Simulation summary

According to GGA-PBEsol, zirconium palladium silicide (ZrPdSi) in P-62m, #189 has an elastic constant C33 of 253.5 GPa, an elastic constant C44 of 114.1 GPa, a Poisson's ratio (Hill average) of 0.296, a longitudinal speed of sound in a polycrystal of 6.062 km/s, a transverse speed of sound in a polycrystal of 3.266 km/s and an elastic Debye temperature of 429.7 K.

At the r²SCAN level, the (11-20) face of Ge4S2SeTe in R3m, #160 (7.8 Å film) shows an ionization energy of 5.1 eV.

At the r²SCAN level, the (100) face of NiPS in P2_1/c, #14 (11.0 Å film) shows a density of states within about 0.2 eV of the Fermi level of 0.645 states/eV per atom.

According to DFT-LDA, the Ag-Pd-Zn-Al compound Ag8PdZnAl2 in I4mm, #107 (far pair) has a density of states within about 0.4 eV of the Fermi level of 0.308 states/eV per atom.

According to DFT-LDA, the (001) face of NbK2Cl2Br4 in C2/m, #12 (5.9 Å film) has a density of states within about 0.2 eV of the Fermi level of 1.117 states/eV per atom.

According to r²SCAN, the (110) face of Mg-Cu-Zn compound Mg4Cu5Zn in P4/mmm, #123 (8.7 Å film) has a surface energy of 1.1 J/m2.

According to r²SCAN, the (100) face of hafnium niobium nitride (HfNb2N) in P4/nmm, #129 (4.9 Å film) has a density of states within about 0.2 eV of the Fermi level of 0.687 states/eV per atom.

According to r²SCAN, the (100) surface of IrIn3 in Pnma (11.2 Å film) has a mean distance to the nearest neighbour of 2.718 Å, a distance between the film's outermost nuclei of 10.67 Å and a shortest distance between two atoms of 2.665 Å.